At the r2SCAN+rVV10 level, the reaction Si2H6(g) + H* → SiH3* + SiH4(g) (exchange with a surface group; the molecule's Si atom gives one of its own H atoms to the leaving group, and takes the surface's) at a surface Ge atom next to Si on Si(001)-(2×1):H (2.36 nm² cell) shows a TS distance between the Si and Ge atoms that become bonded of 3.53 angstrom, a TS bond distance Si-H, shorter of the two bonds formed in the reaction of 1.63 angstrom, a TS bond distance Si-H, longer of the two bonds formed in the reaction of 2.23 angstrom, a TS bond length of the Si–Si bond that is cleaved of 2.74 angstrom, a TS bond length of the Si–H bond that is cleaved of 1.65 angstrom and a TS bond length of the Ge–H bond that is cleaved of 1.56 angstrom.